First-principles data

Crystal; Symmetry; System; Method; Remark; Result
Ti₂Ni₂Sn; P4₂/mnm; -; r2SCAN+rVV10; -; bulk modulus B 163 GPa
SrOsO₃; Pnma; -; r2SCAN meta-GGA; -; "crystal density 8.78 g/cm^3; energy above the lowest-energy combination of other phases 70 meV atom⁻¹; atomization energy per atom 5.62 eV per atom; D(E_F) 0.22 per eV per atom"
Pb₂YSbO₆; C2/c; -; Meep, on r2SCAN with the gap of HSE06; -; metalens zone efficiency at 633 nm 43.3 %
Y2MgTe4; Fd-3m; bands: hse06, direction: fastest, kelvin: 300, field: 100, length: 50, mass: 0.5; ensemble Monte Carlo (on r2SCAN's valleys corrected by HSE06, with an input set by hand); with an input chosen by hand; "maximum of the electron velocity–field curve 0.78 10⁷ cm/s; field strength at which the electron drift velocity rises to 90% of its maximum 120 kV/cm; electric field at peak electron drift velocity 160 kV/cm; drop in electron drift velocity from its peak to its value at twice the peak field 28 %; electron drift velocity under an applied field of 100 kV/cm 0.60 10⁷ cm/s; average carrier energy for electrons under a 100 kV/cm applied field 0.100 eV"
LiLaF₄; I4₁/a; temperature: 300, mass of: Li, mass: 85.5; Boltzmann equation in the hybrid HSE06, with Li's mass set to 85.5; -; "κ_C/(κ_P + κ_C) at T = 300 K (phonon BTE, HSE06, mass substitution on one element) 12.00 %; proportion of heat-carrying phonon scattering due to 4-phonon interactions at 300 K (Peierls-Boltzmann equation, HSE06 hybrid functional, one element assigned a different mass) 9.0 %; phonon mean free path at 50% cumulative lattice thermal conductivity at 300 K (BTE, HSE06, one element's mass changed) 26.8 nm; a-axis lattice thermal conductivity at 300 K (BTE, HSE06, atomic mass of one element modified) 2.68 W/mK; BTE-calculated LTC along the b axis at 300 K using the HSE06 hybrid functional with one element assigned a different mass 2.68 W/mK; lattice thermal conductivity along the c axis at 300 K (BTE, HSE06) with the atomic mass of one element altered 3.22 W/mK"
PrAg₂In(110) slab; Fm3̄m; -; r2SCAN meta-GGA; -; E_vac − E_F 3.42 eV
BaAu₂; P6/mmm; -; r2SCAN meta-GGA; -; bulk modulus B 51 GPa
FeCo5Al4; R-3m; -; r2SCAN meta-GGA; -; "shear modulus μ 92 GPa; Young's modulus 236 GPa"
SmCu₂Ge₂; I4/mmm; -; r2SCAN meta-GGA; -; V/N 17.1 Å³/atom
HfTi₂N(131̄) slab; C2/m; -; r2SCAN meta-GGA; -; E_surf 2.03 J/m2
Zr₃TiO₈; P4̄3m; -; DD-r2SCANH with spin-orbit coupling; -; computed electronic band gap 5.68 eV
SnV₂O₆; P4₂/mnm; element: O; harmonic phonons in HSE06 (with PBEsol+U's Born charges); -; "minimum Γ-point optical mode frequency with the HSE06 hybrid functional (imaginary modes negative) 99 cm-1; highest zone-centre mode wavenumber from HSE06 neglecting LO/TO splitting 828 cm-1; phonon ω_min over cell-doubling q (HSE06, < 0 if imaginary) 15 cm-1; minimum phonon frequency ω_min from the HSE06 hybrid functional (negative if imaginary, otherwise 0) 0 cm-1; maximum phonon frequency (HSE06) 833 cm-1; ⟨ω_ph⟩ (HSE06) 398 cm-1"